DFT (r2SCAN) run on Fe5Ir (Cmmm) finished: states at Fermi level with spin-orbit coupling = 0.49 per eV per atom, cohesive energy with spin-orbit coupling = 5.02 eV/atom
DFT (r2SCAN) run on Mo6NiTe8 (P1, No. 1) finished: states at Fermi level with spin-orbit coupling = 0.23 per eV per atom
DFT (r2SCAN) run on Al3C3Ta4Ti2 (C2/c, No. 15) finished: states at Fermi level with spin-orbit coupling = 0.32 per eV per atom, cohesive energy with spin-orbit coupling = 6.78 eV/atom
DFT (r2SCAN) run on Ga4Pt4Sc3 (Immm, No. 71) finished: states at Fermi level with spin-orbit coupling = 0.53 per eV per atom